{"formula": "C14H10N2O", "sg": "P-1", "xc": "r²SCAN+rVV10", "C44 [GPa]": 3.6, "C55 [GPa]": 10.2, "C66 [GPa]": 7.5, "C14 [GPa]": -0.7, "C15 [GPa]": -8.6, "C16 [GPa]": -0.4}